With HSE06 hybrid DFT, we obtain for orthorhombic YbBr2 (ytterbium(II) bromide) (space group Pbcn) (remark: doubtful) a computed electronic band gap of 3.06 eV. Calculations on a (10-10) slab of trigonal Zr3RuRh2 (space group P-3m1) (4.0 Å slab) with r2SCAN meta-GGA yield a surface formation energy of 1.95 J/m².